Compound  Symmetry  Case  Functional  Remark  C11 [GPa]  C12 [GPa]  C13 [GPa]  C33 [GPa]  C44 [GPa]
CsIF2  P63/mmc  -  PET-MAD-S 1.6 (machine-learned potential)  -  20.55  9.26  10.39  18.24  -1.73
tetragonal SrAu5Zn intermetallic  I-4m2, no. 119  -  PET-MAD-S 1.6 (machine-learned potential)  -  79.53  130.6  65.10  166.5  16.73
tetragonal Hf3SiO8  I-42m, no. 121  -  SevenNet-l3i5+D3(BJ) (machine-learned potential)  doubtful: the cell is unstable against strain in DFT  286.9  296.1  142.4  340.3  -18.37
rhombohedral NbP6O12  R-3, no. 148  -  SevenNet-l3i5 (machine-learned potential)  -  -0.84  1.14  -0.21  5.37  0.43
tetragonal Sc3O4Br  P4/mmm, no. 123  -  r2SCAN  doubtful: the cell is unstable against strain in DFT  232.7  92.20  17.79  110.3  -18.61
tetragonal MnOs4Co2Pd intermetallic  I4/mmm, no. 139  -  MACE-MPA-0 (machine-learned potential)  -  169.9  361.5  249.9  362.2  176.7
ZnCuSi2O6  R3  -  MACE-MPA-0 (machine-learned potential)  -  361.7  170.4  94.52  251.1  -1.81
Li8Pb  I4/mmm  on the lattice of Li8Ge  PET-OMat-S (machine-learned potential)  -  50.54  5.42  19.74  46.14  14.00